Calculated properties

At the scalar-relativistic r2SCAN level, a pair of neutral Tc and In atoms in vacuum (lowest state identified, spin-unrestricted SCF) shows an expectation value of S² (2.4 Å apart) of 6.34.
At the a mean-field microkinetic model on optB88-vdW//rev-vdW-DF2 (worse than guessing on published processes) level, thermal ALD of Ru on Ru(0001) from Ru(EtCp)(dmpd), then NH3, then H2 (doses: 10 Pa for 2 s then 100 Pa for 10 s then 100 Pa for 10 s, with 5 s purges, dmpd: 2,4-dimethylpentadienyl) (remark: this model missed its lab check; the model has no sink for the precursor's carbon, so any that stays limits growth; no growth of Ru, with solid C favoured; that may be false, as this functional puts deposition too far uphill; not yet steady) shows a net Ru growth per cycle (200 °C) of 0.00 atoms/nm².
According to r2SCAN+rVV10, pseudomorphic tungsten on gold (111) (1-ML overlayer) has a work function of 5.77 eV, a shortest distance from the first layer to substrate Au of 2.79 Å, a Bader charge per atom of the first layer of 0.33 e, a magnitude of the top layer's Hirshfeld spin moment per atom of 0.00 μB and a top layer's d-band centre relative to the Fermi level of 0.02 eV.
According to ωB97M-V//ωB97X-D3(BJ), the exchange reaction SiF₄(g) + Al(C₂H₅)₃(g) → SiF₃CH₂CH₃(g) + Al(C₂H₅)₂F(g) (remark: not checked against measurements) has an activation enthalpy at 298 K (from separated reactants, singlet path) of 23.8 kJ/mol.
According to HISS, a vacancy of Si in zinc-blende SiGe (F-43m) (an ordered alloy, net spin 2 μB at charge 0 and 3 μB at charge -1, in a metastable form at charge 0) (remark: the spin is unsure; such barriers missed their lab check, and real ones can be far lower) has a classical capture barrier from the configuration-coordinate curves (electron capture at charge 0) of 1.27 eV, a Marcus capture barrier (electron capture at charge 0) of 0.96 eV and a Marcus capture barrier (hole capture at charge -1) of 0.33 eV.
According to r2SCAN on HSE06 geometries, an Ir_Si center in α-quartz SiO₂ (charge -3, spin 1, about C1 symmetry, nucleus: O with 1 Si at 1.69 Å and 1 Ir at 1.91 Å, part of the defect, 1.91 Å from the atom with the most spin) (remark: the ground state is unsure; in a test radical the isotropic part was over 25% off the all-electron value) has an isotropic ¹⁷O hyperfine coupling a of -16.0 MHz and an axial ¹⁷O hyperfine coupling b (A∥ = a + 2b) of -15.3 MHz.
According to BEEF-vdW on rev-vdW-DF2 geometries, an ordered monolayer of the carboxylic acid C5H10O2 (R-COOH → RCOO* + ½ H2, R = butyl) on (100) face of bare copper (3.94 × 10¹⁴ molecules/cm², 1 per cell) (remark: not checked against measurements) has a reaction energy per molecule (from the uncoated surface and the gas, negative if favourable) of -0.76 eV and a work function of the uncoated surface of 4.73 eV.
At the PBEsol level, the [011] step on the (100) surface of Rh (No. 225) (vicinal model: unreconstructed (5 1̄ 1), single-height steps, terrace width = 6.7 Å) (remark: the same calculation in r2SCAN+rVV10 missed its lab check) shows a step formation energy per period of 227 meV and a step formation energy per length of 84.9 meV/Å.
According to PBE0-D3(BJ)/SMD//B3LYP-D4, the aqueous cleavage of the Si-O bond of Si(OH)2-O in the ring Si(OH)2O(SiH2O)3 (a cluster model of SiO2) by water (+3 explicit H2O, pure H2O, associative) (remark: this method missed its lab check; in ωB97M-V/SMD it lies below a neighboring minimum, so is no barrier from that side) has a Gibbs energy of the second transition state relative to the separated reactants (2 H transfers, 25 °C) of 75.0 kJ/mol and a Gibbs energy of the third transition state relative to the separated reactants (Si-O breaks and H transfer, 25 °C) of 84.3 kJ/mol.
According to r²SCAN, an In atom (with a share of the trapped electrons; neighbours O at 2.11, 2.18, 2.35, 2.42 and 2.43 Å; nearest metal Ga at 2.90 Å; 1.76 Å from the defect) at an O vacancy (charge 0; the missing O was bonded to 2 In and 1 Ga; nearest metals Ga at 1.6 Å, In at 1.8 Å, In at 1.9 Å, In at 3.1 Å and Ga at 3.3 Å) in amorphous 4:2:3 indium-gallium-zinc oxide (remark: such values missed their lab check, which had only other elements; a learned potential made the glass) has a quadrupole coupling C_Q of ¹¹⁵In of -217 MHz and a field-gradient asymmetry η of 0.82.
According to harmonic transition-state theory on rev-vdW-DF2, the reaction CN* → C* + N* on N-terminated ε-TaN(10-11) (remark: this method missed its lab check on barriers) has a log10 of the forward rate constant in s⁻¹ (200 °C) of -10.5, a log10 of the forward rate constant in s⁻¹ (300 °C) of -6.4, a log10 of the forward rate constant in s⁻¹ (400 °C) of -3.5 and a log10 of the backward rate constant in s⁻¹ (300 °C, per site at unit coverages) of -5.1.
At the RPBE//rev-vdW-DF2 level, SiF₃(ads) → SiF₂(ads) + F(ads) on CoSi(100) with mixed Co/Si termination shows an activation barrier from the adsorbed reactant of 0.80 eV.